NaS₂₄Sc₁₂Zr₉ [#189] | r2SCAN+rVV10 | shear elastic modulus 40 GPa | Young's modulus (Y) 102 GPa
LiZr3Zn4 [Im-3m] | DFT-r2SCAN | shear elastic modulus 36 GPa | Young's modulus (Y) 96 GPa
ordered Mg₀.₅Cd₀.₅Te₀.₂₅Se₀.₇₅ [#5] | r2SCAN+rVV10 | shear elastic modulus 15 GPa | Young's modulus (Y) 41 GPa
YHfN2 [R-3m] | DFT-PBEsol | shear elastic modulus 165 GPa | Young's modulus (Y) 398 GPa
AgCdGaTe₃ [#8] | r2SCAN+rVV10 | shear elastic modulus 15 GPa | Young's modulus (Y) 40 GPa
CrF₆Si [#2] | r2SCAN+U+rVV10 | shear elastic modulus 27 GPa | Young's modulus (Y) 65 GPa
Al₃NbScZr [#160] | DFT-r2SCAN | shear elastic modulus 73 GPa | Young's modulus (Y) 180 GPa
ordered In₀.₀₆₂₅Ga₀.₉₃₇₅As [#156] | DFT-r2SCAN | shear elastic modulus 45 GPa | Young's modulus (Y) 112 GPa
AlN₈Ti₇ [#225] | DFT-r2SCAN | shear elastic modulus 195 GPa | Young's modulus (Y) 478 GPa
CaIrSi [#62] | DFT-PBEsol | shear elastic modulus 59 GPa | Young's modulus (Y) 153 GPa
O₄Sn₂Th [#139] | DFT-r2SCAN | shear elastic modulus 38 GPa | Young's modulus (Y) 92 GPa
O₂PbY₂ [#139] | DFT-r2SCAN | shear elastic modulus 33 GPa | Young's modulus (Y) 86 GPa